First-principles data

r2SCAN molecular dynamics gives a primary knock-on gallium atom in gallium phosphide GaP in F$\bar{4}$3m (4 P nearest neighbours, 144-atom supercell at 0 K, initial velocity ~3° from [100] and 53° from the vector to one of those neighbours, aimed to miss the P atom 4.2 Å ahead by 1.8 Å) a max. KE of any other atom (E$_{PKA}$ = 18.8 eV) of 3.4 eV and a max. KE of any other atom (E$_{PKA}$ = 20.6 eV) of 4.7 eV.
r2SCAN molecular dynamics gives a primary knock-on oxygen atom in N$_{2}$OSi$_{2}$ (sinoite-type, c < b < a setting, 2-coordinated by Si, 200-atom cell, T = 0 K, PKA aimed ~3° off a bond axis, towards the bonded neighbour, 3° from the closest bond direction, 84° from c, passing 0.1 Å from the Si atom 1.6 Å ahead) a max. KE of any other atom (E$_{PKA}$ = 11.9 eV) of 7.3 eV, a max. KE of any other atom (E$_{PKA}$ = 14.3 eV) of 9.0 eV, a max. KE of any other atom (E$_{PKA}$ = 17.2 eV) of 11.3 eV, a max. KE of any other atom (E$_{PKA}$ = 20.6 eV) of 13.9 eV, a max. KE of any other atom (E$_{PKA}$ = 24.8 eV) of 17.2 eV and a max. KE of any other atom (E$_{PKA}$ = 29.7 eV) of 21.1 eV.